Within r2SCAN, a Zn atom (bonded to 4 O; 3.28 Å from the defect) at an O vacancy (charge +2; the missing O was bonded to 2 Ga and 2 Zn; nearest metals Zn at 2.4 Å, Ga at 2.4 Å, Zn at 2.5 Å, Ga at 3.0 Å and Zn at 3.1 Å) in In-Ga-Zn oxide (amorphous, 1:3:6 metal atomic ratio) (remark: not checked against measurements; a learned potential made the glass; without the cell's charged background, about 0.2 eV higher per unit of positive charge; with the core hole its sign may differ) is found to have a ΔE_B(Zn 1s, initial state) with respect to the pristine-film Zn average of -0.21 eV and a Zn 1s BE shift (initial state only, same atom, defective minus pristine) of -0.18 eV.
Within ωB97M-V//ωB97X-D3(BJ), the gas-phase reaction e + Rh(O)H → RhO + H⁺ + 2e (remark: not checked against measurements) is found to have a thermodynamic threshold energy at 0 K of 15.90 eV.
Within rev-vdW-DF2, the elementary step SiCl* → Cl* + Si* on the Ni-terminated (100) surface of δ-phase Ni2Si in the b < a < c axis setting (remark: this method missed its lab check; the saddle is mainly another motion than the bond's breaking) is found to have an activation energy from the adsorbed reactant of 0.32 eV.
the aqueous cleavage of the Si-N bond of Si(NH2)3-N(SiH3)2 (a cluster model of silicon nitride) by HF2⁻ with NH4⁺ (3 further explicit waters, etchant at 1 mol/L, its parts already together, associative path) was studied in r2SCAN-D4/SMD//B3LYP-D4 (remark: this method missed its lab check), where its relative Gibbs energy of intermediate 3 (adduct, 25 °C, separated reactants = 0) equals -62.0 kJ mol⁻¹, its relative Gibbs free energy of transition state 4 at 25 °C (Si–N bond cleavage and H transfer, separated reactants = 0) equals 15.3 kJ mol⁻¹ and its ΔG of the product complex vs. separated reactants (25 °C) equals -80.0 kJ mol⁻¹.